Calculated properties

1. NbW2Ge3Si3 (I4mm): r²SCAN density of states within about 0.2 eV of the Fermi energy 0.234 states/eV per atom
2. Ba2TaSnO6 (P4/mmm): WC (remark: doubtful) density of states within about 0.2 eV of the Fermi energy 0.098 states/eV per atom